Within PBE0-D3(BJ)/SMD//B3LYP-D4, the aqueous cleavage of the Si-H bond of Si(SiH3)3-H (a cluster model of silicon) by acid hydrolysis with H3O⁺ (adduct-free direct pathway, 1 M etchant, 3 added explicit waters) (remark: this method missed its lab check; the change with temperature is unreliable; probably too high, as the hydronium must stay beside the bond) is found to have a common logarithm of the transition-state theory (TST) rate per bond per second in 1 molar etchant at 80 °C of -7.8 and a common logarithm of the transition-state theory (TST) rate per bond per second in 1 molar etchant at 160 °C of -5.5.
Within r²SCAN, a suspended (110)-oriented film, 1.13 nm in thickness, of Mo1 Si2 in I4/mmm, #139 (5 atomic layers thick, top surface covered by an ordered fluorine overlayer at 5.6 atoms nm⁻², T = 300 K, current ∥ [1-1-1]) (remark: not checked against measurements) is found to have a Sharvin conductance per unit width with EF shifted by -0.2 eV of 7.11 G₀/nm, a Sharvin conductance per unit width with EF shifted by -0.1 eV of 5.03 G₀/nm, a Sharvin conductance per unit width with EF shifted by +0.1 eV of 3.70 G₀/nm and a Sharvin conductance per unit width with EF shifted by +0.2 eV of 4.57 G₀/nm.
Within r2SCAN molecular dynamics, one impact of a neutral 15 eV He atom on bare W(100) surface (normally incident, aimed 1.21 Å from one top-layer W atom and 1.58 Å from another, substrate temperature 0 K, depths relative to the highest substrate atom, negative above it) (remark: one trajectory, not a mean) is found to have an instantaneous depth of the bombarding particle 18.2 fs into the trajectory of 0.44 angstrom, an instantaneous depth of the bombarding particle 22.2 fs into the trajectory of 0.85 angstrom, an instantaneous depth of the bombarding particle 28.8 fs into the trajectory of 0.79 angstrom, an instantaneous depth of the bombarding particle 38.3 fs into the trajectory of -0.25 angstrom, an instantaneous depth of the bombarding particle 44.7 fs into the trajectory of -1.53 angstrom and an instantaneous depth of the bombarding particle 50.6 fs into the trajectory of -2.82 angstrom.
Within r2SCAN+rVV10//rev-vdW-DF2, CHCCHC adsorbed on Ni(111) (remark: the same calculation in rev-vdW-DF2 missed its lab check) is found to have a formation energy referenced to gas-phase CH4 and H2 of 5.48 eV.
The reaction C5H9O2* + H* → tBuCOOH at a full inhibitor layer of pivalic acid (bound by tBuCOOH + OH* → C5H9O2* + H2O; 3.6 per nm²) on OH-terminated amorphous Al2O3 (7.2 OH nm⁻²) (1.11 nm² of surface per supercell) was studied in rev-vdW-DF2//r2SCAN+rVV10 (remark: r2SCAN+rVV10 missed its lab check on layers' densities and losses; one patch of a glass that a learned potential made; the slab has a lower form), where its activation barrier equals 0.87 eV, its reaction energy to the adsorbed products equals 0.42 eV, its ΔEr (gaseous product desorbed) equals 1.41 eV and its by-product desorption energy equals 0.99 eV.
The reaction Ru(EtCp)2 → Ru(EtCp)* + EtCp* (Ru(EtCp)2 = bis(ethylcyclopentadienyl)ruthenium) on hydroxylated m-ZrO2(-111) surface (4.5 bridging OH/nm²) (1.33 nm² of surface per supercell) was studied in optB88-vdW//r2SCAN+rVV10 (remark: not checked against measurements), where its reaction energy with the products still adsorbed, referenced to the separated reactants equals 0.74 eV.
Within HSE06+D3(BJ)//r2SCAN+rVV10, a 4-atom Ir cluster on CH3-terminated Si(111), with one CH3 per top-layer Si atom (most stable configuration found, no reaction with the surface) (remark: the same calculation in r2SCAN+rVV10 missed its lab check) is found to have a mean adsorption energy per atom relative to free atoms (positive = exothermic) of 3.20 eV.
Within LC-ωPBE-D3(BJ)/SMD//B3LYP-D4 with no outer waters, the aqueous equilibrium [Ag(CN)2]⁻ + CN⁻ ⇌ [Ag(CN)3]²⁻ (ligand, in any protonation state: cyanide) (remark: the same calculation in ωB97M-V/SMD missed its lab check; the method's mean absolute error on like measurements is 8.8 log units) is found to have a log₁₀ K_bind (25 °C) of 2.3.
Within r2SCAN+rVV10, the removal of one surface atom as IrF6(g) on initially bare Ir(111), after adsorbing 7.9 F per nm² (0.76 nm² cell) (remark: not checked against measurements; an upper bound) is found to have a minimum removal energy over the sites sampled, any ligands coming from the surface of 6.58 eV.
the gas-phase dissociative ionization e⁻ + MoF2(OH) → MoF(OH)⁺ + F + 2 e⁻ was studied in PBE0-D3(BJ)//ωB97X-D3(BJ) (remark: not checked against measurements), where its thermodynamic threshold energy at 0 K equals 13.29 eV.
Within PBEsol at r2SCAN's lattice, the Sr-C pair (SrHf–CO) in m-HfO2 (charge +4, at a 3-fold site of O, C1 symmetry, local vibrational mode: the 3rd highest of 4, mostly of atoms other than the defect's C) (remark: its lab check passed, but had no case like this) is found to have a mode frequency (harmonic) of 1065 cm^-1.
Within HISS, an O vacancy with added N near the interface of amorphous HfO2 on monolayer WSe2 (2.0 Å into the amorphous HfO2 from interface 1) (remark: one site in one model; not checked against measurements) is found to have a N binding energy at fixed charge state q = 0 (free-atom reference, positive = bound) of 6.23 eV.
tin-doped ZrO2, antipolar orthorhombic phase (Pbca), dopant concentration 37.5% of cation sites (zero pressure, one Zr20Sn12O64 SQS) was studied in r2SCAN+rVV10, where its CN_eff(Sn) equals 6.8, its average bond length of Sn equals 2.131 angstrom, its CN_eff(Zr) equals 6.8, its average bond length of Zr equals 2.148 angstrom, its CN_eff(O) equals 3.5 and its average bond length of O equals 2.140 angstrom.
Within r²SCAN, an extra Co atom in amorphous SiOCN with 11% H (charge -1, mean over cells' lowest sites) (remark: this method missed its lab check; the glass is a bond-switching model) is found to have a nearest-neighbor distance of Co of 1.86 angstrom.
Within r2SCAN-D4/SMD//B3LYP-D4, the aqueous cleavage of the Si-O bond of Si(OSi(OH)3)2(OH)-OSi(OH)3 (a cluster model of SiO2) by HF (with 3 extra explicit water molecules and 1 M etchant, via an associative route) (remark: this method missed its lab check) is found to have a maximum Gibbs energy rise from the reactants or any minimum to a later transition state at 25 °C of 53.1 kJ/mol and a common logarithm of the transition-state theory (TST) rate per bond per second in 1 molar etchant at 25 °C of 3.5.
Within r2SCAN-D4//PBE0-D3(BJ), the gas-phase reaction GeH2(NH3) → GeH2 + NH3 (remark: not checked against measurements) is found to have an enthalpy of bond dissociation at 298 K of 104.3 kJ/mol.